Computed values

amorphous-phase GeSe2, reaction Se-Se + CH3OH → Se-OCH3 + H-Se of one molecule with one Se-Se bond, at one 2.35 Å bond picked as typical, with the attacked Se bonded to 1 Se and 1 Ge, and the leaving Se to 1 Se and 1 Ge at an angle of 97° to the bond, with the molecule beside it, before it reacts; r2SCAN+rVV10 (remark: a learned potential made the glass); distance d between the Se at the site of attack and the leaving Se: 2.34 Å; distance from the molecule-derived O to the attacked Se site: 3.20 Å; separation of the migrating hydrogen from the molecule-derived oxygen: 0.97 Å; interatomic distance between the departing Se and the migrating H: 3.69 Å